First-principles data

r2SCAN+rVV10//rev-vdW-DF2 run on RhH (rhodium monohydride) (Fm-3m) (remark: only collinear orders in a small cell were searched) finished: net magnetic moment per formula unit = 0.77 μB, largest atomic moment = 0.77 μB
r2SCAN+rVV10 run on antipolar Pbca phase of HfO2 with Cd substituted on 9.38% of the cation sites and 4.69% of the O sites vacant for charge compensation, fully relaxed, single Hf29Cd3O61 SQS (remark: not checked against measurements) finished: energy relative to the polar Pca21 phase = -12.6 meV per formula unit
r2SCAN on HSE06 geometries run on beta-silicon nitride, Ti_i center, charge +2, spin 1, about S6 symmetry, nucleus: Ti with 6 N at 2.39 Å, part of the defect and with the most spin (remark: transition-metal guests' couplings missed their lab check; much of the isotropic part may be the PAW potential's error; the orbital term is left out, and may be large; in a test radical the isotropic part was over 25% off the all-electron value) finished: isotropic ⁴⁷Ti hyperfine coupling a = 16.3 MHz
DFT-HSE06 run on alpha-quartz silica, Mg_Si-C_O, charge 0, spin 1, about C1 symmetry, nucleus: Si with 4 O at 1.59 to 1.69 Å, 2.75 Å from the atom with the most spin (remark: the ground state is unsure; the isotropic part lacks core polarization) finished: isotropic ²⁹Si hyperfine coupling a = -24.5 MHz, axial ²⁹Si hyperfine coupling b (A∥ = a + 2b) = -1.86 MHz